First-principles data

SiO2(101) (α-cristobalite, 4.9 single silanols/nm²), reaction O-Si(OH)(OEt)2* + H2O → O-Si(OH)2(OEt)* + EtOH (co-reactant's ligand exchange; following O-H* + Si(OEt)4 → O-Si(OEt)3* + EtOH and then O-Si(OEt)3* + H2O → O-Si(OH)(OEt)2* + EtOH; the grafted Si is bonded to one O of the surface), 1.63 nm² cell / HSE06-D3(BJ)//r2SCAN+rVV10 with a CCSD(T) cluster correction (remark: not checked against measurements) / initial-state adsorption energy ΔE_ads (negative if energetically favourable) -0.74 eV / E(separated products) − E(separated reactants) 0.32 eV / reaction energy from isolated reactants to adsorbed products (before desorption) -0.64 eV / desorption energy of the gas-phase product 0.96 eV
Ge(100)-2×1 with the dangling bond of every dimer atom saturated by one H, etch step (*Ge)2(*GeH)Ge• + NF3(g) → (*Ge)2(*GeH)GeF + NF2(g) (the dangling bond taking F from NF3), 1.28 nm² cell / HSE06-D3(BJ)//r2SCAN+rVV10 (remark: not checked against measurements) / binding energy of the reactant to the surface (negative if bound) -0.13 eV / E(separated products) − E(separated reactants) -2.27 eV / reaction energy from separated reactants to adsorbed products -2.40 eV / desorption energy of the gas-phase product 0.13 eV
otherwise H-terminated Si(110), reaction SnH4(g) → SnH3* + H* (dissociative adsorption) at two top atoms that face each other across a trough (bare Si and bare Si), 1.25 nm² cell / rev-vdW-DF2//r2SCAN+rVV10 (remark: not checked against measurements) / binding energy before reaction (negative if bound) -0.21 eV / reaction energy relative to the separated reactants -2.66 eV